According to HSE06 hybrid DFT, low-temperature monoclinic bismuth phosphate has a calculated minimum direct band gap of 5.42 eV. At the r2SCAN+rVV10 level, orthorhombic Ca3PtSb2 in Pnma, No. 62 shows a modulus of elasticity in shear of 29 GPa and an E-modulus of 73 GPa. According to DFT (PBEsol), tetragonal ScAgIn2 in P4/mmm, No. 123 has a mean atomic volume of 20.4 A^3/atom. According to HSE06 hybrid DFT, triclinic Mg7TcBe8Si16P32 in P1, No. 1 has a calculated energy band gap of 0.70 eV. According to r2SCAN meta-GGA, rhombohedral Y2MgO in R-3m, No. 166 has a net magnetization of 0.00 Bohr magnetons per atom. At the r2SCAN meta-GGA level, trigonal Hf6C (11-21) in P-31m, No. 162 shows a γ_surf of 2.13 J/m2. According to r2SCAN meta-GGA, monoclinic Nb15C8Sb in Cm, No. 8 has a mass per unit volume of 7.82 g cm⁻³, a signed distance to the hull of all other phases (positive above) of 150 meV atom⁻¹, a cohesive energy per atom of 7.12 eV atom⁻¹ and a density of states at the Fermi level of 0.29 per eV per atom. At the r2SCAN meta-GGA level, Ir16Si15P in Cm shows a net magnetization of 0.00 Bohr magnetons per atom. According to r2SCAN meta-GGA, rhombohedral ReSbO6 in R-3, No. 148 has a ΔHf of -1.50 eV atom⁻¹. At the HSE06 hybrid DFT level, trigonal Ca2Ga2O2Se3 in P-3m1, No. 164 shows a calculated minimum direct band gap of 0.66 eV. At the the study of a defect (r2SCAN, against HSE06's band edges) level, Be_Ga in tetragonal Ga2BiP in I-42d, No. 122 shows a ΔHf of the defect at EF = E_VBM + Eg/2 in its most favorable growth limit of 0.40 eV. According to r2SCAN+rVV10, La4SI5 in C2/m has a mean atomic volume of 36.0 A^3/atom. According to r2SCAN+U, triclinic Ni2V4O9 in P-1, No. 2 has a K0 of 203 GPa. According to r2SCAN meta-GGA, orthorhombic Sn2Ta2O7 (010) in Cmc2_1, No. 36 has an ionisation energy I at the semilocal level of 6.30 eV and a semilocal electron affinity χ = E_vac − EC of 4.21 eV. At the a search for hops corrected in HSE06 (with a learned potential, which alone relaxed some or all structures) level, tetragonal NaTaN2 in I-42d, No. 122 (ion: Cu, by: interstitial, directions: 1) (remark: here with no correction for the supercell's size) shows a lowest barrier to long-range interstitial Cu migration with the HSE06 hybrid functional of 0.663 eV. At the r2SCAN meta-GGA level, tetragonal La4BiTe3 in I4/mmm, No. 139 shows a mean atomic volume of 34.9 A^3/atom.